Simulation summary

α-quartz silica, Sn-on-Si substitution adjacent to a C-on-O substitution, charge +1, spin 1/2, about C1 symmetry, nucleus: O with 1 Si at 1.61 Å and 1 Sn at 1.97 Å, 2.83 Å from the atom with the most spin by PBEsol on HSE06 geometries (remark: this charge is never the stable one) → ¹⁷O Fermi contact term -11.6 MHz, anisotropic part b of the ¹⁷O hyperfine interaction (A∥ = a_iso + 2b) -0.62 MHz, eQV_zz/h at the ¹⁷O nucleus -3.41 MHz, net spin within the atom's Voronoi cell 0.010 electrons